First-principles data

Task: estimate the harmonic transition-state theory on RPBE//rev-vdW-DF2 result for HCOOH(a) → HCO(a) + OH(a) on fluorine-precovered molybdenum (321) at 10.8 F nm⁻² (lateral cell area: 1.11 nm²) (remark: the layer rearranges into a higher form than its reference, and a lower one may exist).
Answer: log10 of the reverse rate constant in s⁻¹ at 300 °C, per site at unit coverages 0.2

Task: estimate the harmonic transition-state theory on RPBE//rev-vdW-DF2 result for the reaction Rh(EtCp)(chd)* → Rh(cyclo[C(CHCH3)CHCHCHCH])(chd)* + H* on Rh(111) (chd: 1,3-cyclohexadiene) (remark: an adsorbate's ring lies on the surface, and has nearly left its metal).
Answer: log10 of the reverse rate constant in s⁻¹ at 300 °C, per site at unit coverages 2.1

Q: What does harmonic transition-state theory on rev-vdW-DF2 give for Ru(acac)3* + O* → Ru(acac)2* + CH3C(O)2CHC(CH3)O* on Ru(10-11) (acac: acetylacetonate) (remark: this method missed its lab check on barriers; the saddle is only one stage's, and another may be higher; the barrier may be far too high, as the path may not begin at the reactant's lowest pose; DFT didn't follow the whole path)?
A: The log10 of the reverse rate constant in s⁻¹ at 300 °C, per site at unit coverages is -1.9.

Q: What does harmonic transition-state theory on RPBE//rev-vdW-DF2 give for the reaction Ir(MeCp)(chd)* → Ir(chd)* + (MeCp)* on Ir(100) (chd: 1,3-cyclohexadiene)?
A: The log10 of the reverse rate constant in s⁻¹ at 300 °C, per site at unit coverages is -4.4 and the log10 of the reaction probability per incident gas molecule at 300 °C is 0.0.

Q: What does harmonic transition-state theory on RPBE//rev-vdW-DF2 give for iodine loss from adsorbed SiFI3 (SiFI3* → SiFI2* + I*) on the Ni/Si-terminated NiSi(010) slab with bulk axes b < a < c (remark: it probably has a faster way to split; no saddle, as the path falls straight to the products; a reactant or product has no intact minimum)?
A: The log10 of the reverse rate constant in s⁻¹ at 300 °C, per site at unit coverages is 2.5.